YRh₂Sn (P4/mmm, no. 123), neutral vacancy on the Sn sublattice, 32-atom supercell, elemental reference states by SG4 (remark: doubtful: it includes the strain energy of another functional's geometry) => formation enthalpy 2.23 eV
HfZr₃NbN₅ (I4mm, no. 107), neutral C interstitial defect, 50-atom supercell, elemental reference states by GGA-PBEsol (remark: doubtful) => formation enthalpy 6.32 eV
MgZr₃Pd₁₂ (P4/mmm, no. 123), neutral vacancy on the Pd sublattice (site 2 of 5), 32-atom supercell, elemental reference states by r²SCAN+SOC (remark: doubtful: it includes the strain energy of another functional's geometry) => formation enthalpy 2.25 eV
ZrVRh6 (P4/mmm), neutral Zr-on-V antisite, 32-atom cell, from the pure elements by r²SCAN => formation enthalpy -1.07 eV
TiIrPt₂ (P4/mmm, no. 123), neutral vacancy on the Ir sublattice, 32-atom supercell, elemental reference states by r²SCAN-L (remark: doubtful: it includes the strain energy of another functional's geometry) => formation enthalpy 1.39 eV
Ca₂Au₃InGa₄ (P4̄m2, no. 115), neutral Ca-on-Au antisite defect (5-fold site), 30-atom supercell, elemental reference states by vdW-DF (remark: doubtful: it includes the strain energy of another functional's geometry) => formation enthalpy 2.45 eV
Ti₃AgCu₄ (Pmm2, no. 25), neutral Cu-on-Ag antisite defect, 32-atom supercell, elemental reference states by PET-MAD-S 1.6 (machine-learned potential) => formation enthalpy -0.36 eV
Sn₂Sb₂Se₅ (P3̄m1, no. 164), neutral vacancy on the Sb sublattice, 36-atom supercell, elemental reference states by LDA (remark: doubtful: it includes the strain energy of another functional's geometry) => formation enthalpy 1.71 eV